{"formula": "half-Heusler InLiSn", "sg": "F-43m", "case": "(110) surface, 7.1 Å thick film", "xc": "DFT (PBEsol)", "surface energy [J/m²]": 0.55}
{"formula": "monoclinic ordered TiSi0.5Ge1.5", "sg": "C2", "case": "(100) surface, 6.4 Å thick film", "xc": "DFT (r2SCAN)", "remark": "doubtful: it includes the strain energy of another functional's geometry", "surface energy [J/m²]": 1.57}
{"formula": "monoclinic S2SeTi3", "sg": "Cm", "case": "(010) surface, 9.8 Å thick film", "xc": "RPBE", "remark": "doubtful: it includes the strain energy of another functional's geometry", "surface energy [J/m²]": 1.34}
{"formula": "Ta2NbC3", "sg": "I4/mmm", "case": "(001) surface, 6.7 Å film", "xc": "DFT (PBEsol)", "remark": "doubtful: it includes the strain energy of another functional's geometry", "surface energy [J/m²]": 1.88}
{"formula": "orthorhombic CoNiSi2", "sg": "Pmc2_1", "case": "(010) surface, 17.2 Å thick film", "xc": "DFT (PBE)", "remark": "doubtful: it includes the strain energy of another functional's geometry", "surface energy [J/m²]": 3.14}
{"formula": "orthorhombic Si4TiV", "sg": "Amm2", "case": "(010) surface, 6.9 Å thick film", "xc": "DFT (PBEsol)", "surface energy [J/m²]": 2.00}
{"formula": "monoclinic Al2Ga3InSb6", "sg": "Cm", "case": "(010) surface, 19.7 Å thick film", "xc": "DFT (LDA)", "remark": "doubtful: it includes the strain energy of another functional's geometry", "surface energy [J/m²]": 0.68}
{"formula": "K2HCl", "sg": "R-3m", "case": "(11-20) surface, 4.3 Å film", "xc": "PET-OMAD-S (machine-learned potential)", "surface energy [J/m²]": 0.22}